Fe2CoPd intermetallic (space group P-6m2)
functional: EAM (force field)
lowest ω_opt(Γ) (< 0 if imaginary): 66.95 cm-1

CsLi2CuS2 (cesium lithium copper sulfide) (space group P-6m2)
functional: PBEsol
formation energy from the elements: -0.16 eV atom⁻¹